Calculated properties

We ran r²SCAN+U on magnesium tellurite [Pnma, no. 62] and found that its bulk modulus is 94 GPa.

We ran r²SCAN+rVV10 on the (310) face of zircon lutetium orthovanadate and found that its surface energy is 1.03 J/m².

When the (331) surface of CoRhGa2 [Fm-3m] is calculated with DFT-PBEsol, the surface energy is 1.67 J/m².

When In2Te2Se [R-3m, no. 166] is calculated with DFT-r2SCAN, the volume is 30.6 Å³ per atom.

We ran DFT-r2SCAN on magnesium scandium selenide [Pmma, no. 51] and found that its energy of formation is -1.73 eV per atom.

When HfZr2Se [P4_2/n, no. 86] is calculated with a learned potential, on a structure that the potential relaxed and DFT didn't, the volume by a learned potential, on a structure that it relaxed and DFT didn't is 19.98 Å³ per atom, the formation energy by a learned potential, on a structure that it relaxed and DFT didn't is -0.739 eV per atom and the energy above rivals by a learned potential, on a structure that it relaxed and DFT didn't is 73 meV per atom.

When CaSn2Te3 [I4/mmm] is calculated with DFT-HSE06, the calculated least direct gap is 0.74 eV and the calculated band gap with spin-orbit coupling is 0.57 eV.

When Sc4Sn3O12 [P-1, no. 2] is calculated with DFT-HSE06, the energy of formation is -2.73 eV per atom.

When Zn3Ga4Ge6N14 [P3, no. 143] is calculated with DFT-r2SCAN, the density is 5.84 g/cm³, the energy above competing phases is 31 meV/atom and the cohesive energy is 4.28 eV/atom.

When Mn4CoCSb4 [I4/m, no. 87] is calculated with DFT-r2SCAN, the shear modulus is 24 GPa and the Young's modulus is 62 GPa.

When the (001) face of Zr5Ge4 [P4_12_12, no. 92] is calculated with DFT-r2SCAN, the surface energy is 1.82 J/m².

When SnGe9 [P2/c] is calculated with r²SCAN+rVV10, the bulk modulus is 69 GPa.